According to HSE06, Ta4Nb2C3 (space group P3m1) has a density of states N(E) averaged over approximately E_F ± 0.2 eV of 0.198 states/eV per atom, a G_H of 149.5 GPa, an aggregate Young's modulus Y (VRH) of 378.6 GPa, an elastic modulus C11 of 490.5 GPa, an elastic modulus C12 of 180.8 GPa and an elastic modulus C13 of 138.7 GPa.
According to BEEF-vdW, GdCu2Ge2 (space group #139) has a density of states N(E) averaged over approximately E_F ± 0.2 eV of 0.282 states/eV per atom, a spin polarisation of the electronic states near the Fermi level of -14.26 % and a maximum atom-resolved spin moment of 6.751 Bohr magnetons.